Simulation summary

SrFe2As2 in I4/mmm, (101) surface, 11.3 Å film by DFT (PBE) (remark: doubtful) → density of states N(E) averaged over approximately EF ± 0.2 eV 1.087 states/eV per atom
FeB4, (010) surface slab, ca. 8 Å thick, outermost boron exchanged for gallium by DFT (PBE) → density of states N(E) averaged over approximately EF ± 0.2 eV 0.238 states/eV per atom, spin polarization ratio near the Fermi energy -6.86 %, max. atomic spin moment ms 0.717 Bohr magnetons
AgAu3 in C2/m, (010) slab, t_film = 5.7 Å by DFT (PBEsol) → density of states N(E) averaged over approximately EF ± 0.2 eV 0.362 states/eV per atom
AgZr2 in I4/mmm, (001) slab, t_film = 17.9 Å by optB88-vdW → density of states N(E) averaged over approximately EF ± 0.2 eV 1.050 states/eV per atom
L12 Co3Ta, (111) slab, t_film = 10.4 Å by DFT (PBE) → density of states N(E) averaged over approximately EF ± 0.2 eV 1.358 states/eV per atom
TaHfSe4 in P2/m, nanosheet, 1-layer by rev-vdW-DF2 → density of states N(E) averaged over approximately EF ± 0.2 eV 0.362 states/eV per atom
δ-WN in P-6m2, (11-20) slab, t_film = 7.2 Å by DFT (PBE) → density of states N(E) averaged over approximately EF ± 0.2 eV 0.640 states/eV per atom
TiNbO4 in Cmmm, (100) surface, 6.6 Å film by DFT (PBEsol) → density of states N(E) averaged over approximately EF ± 0.2 eV 0.441 states/eV per atom
PdPtSi2 in Pmc21 by DFT (PBEsol) → density of states N(E) averaged over approximately EF ± 0.2 eV 0.240 states/eV per atom
InMg in P4/mmm, (101) slab, t_film = 13.1 Å by DFT (PBE) → density of states N(E) averaged over approximately EF ± 0.2 eV 0.471 states/eV per atom
lacunar spinel Nb4GaSe8, (001) slab, t_film = 10.4 Å by DFT-LDA → density of states N(E) averaged over approximately EF ± 0.2 eV 0.393 states/eV per atom
CuClBr in Cm, nanosheet, 2L by DFT-LDA → density of states N(E) averaged over approximately EF ± 0.2 eV 0.737 states/eV per atom
Sn2TaS5Se in Cm, nanosheet, 2L by DFT-LDA → density of states N(E) averaged over approximately EF ± 0.2 eV 0.200 states/eV per atom
Al, (110) slab, t_film = 17.0 Å by DFT (PBE) (remark: doubtful) → density of states N(E) averaged over approximately EF ± 0.2 eV 0.505 states/eV per atom
NbTaC2 in P-6m2 by DFT (PBE) → density of states N(E) averaged over approximately EF ± 0.2 eV 0.809 states/eV per atom, mean Fermi speed 3.406 10⁵ m/s
MgPb2 in P-6m2, (11-20) surface, 6.9 Å film by DFT-LDA → density of states N(E) averaged over approximately EF ± 0.2 eV 0.423 states/eV per atom
Sr2N in R-3m, (11-20) slab, t_film = 5.7 Å by r²SCAN+D3(BJ) → density of states N(E) averaged over approximately EF ± 0.2 eV 0.582 states/eV per atom
ScAu3 in P63/mmc, (0001) surface, 4.8 Å film by DFT (PBEsol) (remark: doubtful) → density of states N(E) averaged over approximately EF ± 0.2 eV 0.395 states/eV per atom
SnFeMn2 in Ama2, (100) slab, t_film = 4.2 Å by RPBE → density of states N(E) averaged over approximately EF ± 0.2 eV 0.932 states/eV per atom, spin polarization ratio near the Fermi energy -58.71 %, max. atomic spin moment ms 3.556 Bohr magnetons
PdIr in R-3m, (11-20) slab, t_film = 6.8 Å by DFT (PBEsol) → density of states N(E) averaged over approximately EF ± 0.2 eV 1.760 states/eV per atom
L10 FeNi in P4/mmm, (110) slab, t_film = 10.7 Å by DFT (PBEsol) (remark: doubtful) → density of states N(E) averaged over approximately EF ± 0.2 eV 0.969 states/eV per atom, spin polarization ratio near the Fermi energy -50.78 %
NiPS3 in C2/m, nanosheet, 2L by PBE+D3(BJ) (remark: not the ground state) → density of states N(E) averaged over approximately EF ± 0.2 eV 0.265 states/eV per atom, spin polarization ratio near the Fermi energy -2.71 %, max. atomic spin moment ms 1.202 Bohr magnetons
AlBAsSb in R3m by DFT-LDA → density of states N(E) averaged over approximately EF ± 0.2 eV 0.195 states/eV per atom, mean Fermi speed 3.976 10⁵ m/s
Al6Cu in C2/m, (100) slab, t_film = 4.4 Å by DFT (PBE) (remark: doubtful) → density of states N(E) averaged over approximately EF ± 0.2 eV 0.430 states/eV per atom